r²SCAN+rVV10 gives orthorhombic AuRbSe3U (Cmcm, no. 63) a volume per atom of 28.0 Å³ per atom.

GGA-PBEsol predicts that cubic NiS4V2 (Fd-3m, no. 227) has a volume per atom of 15.3 Å³ per atom.